Computed values

compound  symmetry  case  functional  result
trigonal B2 Ba3 O12 Ti3  P31m  start: r²SCAN  GW (G0W0 from r2SCAN)  theoretical energy gap 4.7 eV
orthorhombic B4 Hf1 Ti2  Immm  -  r²SCAN  ρ(300 K) for 8 nm × 8 nm wire from r2SCAN 15.8 μΩ-cm
cubic Cu1 K1 O3  Pm-3m  -  r²SCAN  formation enthalpy -0.4 eV per atom
SrMgH2F2  Cmc21  -  r2SCAN+rVV10  volume 13 A^3/atom